{"compound": "tetragonal AgZn2BO4", "space_group": "I-42m", "method": "PBEsol+U", "electron effective mass [electron masses]": 0.29}
{"compound": "rhombohedral Tl2PbGeBr6", "space_group": "R3", "method": "BLYP", "electron effective mass [electron masses]": 0.45}
{"compound": "rhombohedral CsTlZrBr6", "space_group": "R3", "method": "DFT (LDA)", "electron effective mass [electron masses]": 1.30}
{"compound": "TlAlPAs", "space_group": "P-4m2", "method": "MGGAC", "remark": "doubtful", "electron effective mass [electron masses]": 0.12}
{"compound": "Mg3SeO2", "space_group": "Cmc21", "method": "DFT-r2SCAN", "electron effective mass [electron masses]": 0.26}
{"compound": "MgAg2SiSe4", "space_group": "I-4", "method": "DFT-HSE06", "electron effective mass [electron masses]": 0.17}
{"compound": "In4Se3S", "space_group": "Pm", "method": "r2SCAN+D3(BJ)", "electron effective mass [electron masses]": 0.13}
{"compound": "LaYTa2O8", "space_group": "P2", "method": "MGGAC", "electron effective mass [electron masses]": 1.71}
{"compound": "trigonal Rb6OPo2", "space_group": "P-3m1", "method": "rev-vdW-DF2", "electron effective mass [electron masses]": 0.19}
{"compound": "trigonal LaPtSbO6", "space_group": "P312", "method": "DFT-PBEsol", "remark": "doubtful", "electron effective mass [electron masses]": 1.53}
{"compound": "orthorhombic MgSiPBi", "space_group": "I212121", "method": "BEEF-vdW", "remark": "doubtful: the gap is so narrow that the bands may be inverted", "electron effective mass [electron masses]": 0.07}
{"compound": "tetragonal ordered KLiSe0.5Te0.5", "space_group": "P4mm", "method": "DFT-r2SCAN", "electron effective mass [electron masses]": 0.30}
{"compound": "InBiTe2", "space_group": "R3m", "method": "mTASK", "remark": "doubtful", "electron effective mass [electron masses]": 0.26}
{"compound": "rhombohedral VInO3", "space_group": "R-3", "method": "DFT-r2SCAN", "electron effective mass [electron masses]": 0.76}
{"compound": "trigonal Mg4CdZnO6", "space_group": "P-3m1", "method": "mBJ", "electron effective mass [electron masses]": 0.65}
{"compound": "Sr2Zn3O5", "space_group": "Immm", "method": "DFT-r2SCAN", "electron effective mass [electron masses]": 0.32}
{"compound": "monoclinic Ba2La4S5O3", "space_group": "Cm", "method": "DFT-PBEsol", "electron effective mass [electron masses]": 0.62}
{"compound": "rhombohedral BSiPN4", "space_group": "R3", "method": "TM", "electron effective mass [electron masses]": 1.59}
{"compound": "tetragonal B5N4As", "space_group": "I-4", "method": "DFT-PBEsol", "remark": "doubtful", "electron effective mass [electron masses]": 0.34}
{"compound": "monoclinic ordered Hg0.25Zn0.75S0.25Se0.75", "space_group": "Cm", "method": "DFT (LDA)", "electron effective mass [electron masses]": 0.07}
{"compound": "orthorhombic SrAgAsO4", "space_group": "Cmcm", "method": "optB88-vdW", "electron effective mass [electron masses]": 0.34}
{"compound": "trigonal LiFeO6Cl", "space_group": "P312", "method": "LDA+U", "remark": "doubtful", "electron effective mass [electron masses]": 2.65}
{"compound": "orthorhombic Li3VSe2Te2", "space_group": "Cmm2", "method": "DFT (LDA)", "electron effective mass [electron masses]": 1.75}
{"compound": "rhombohedral AuInS2", "space_group": "R-3m", "method": "DFT-PBEsol", "electron effective mass [electron masses]": 0.19}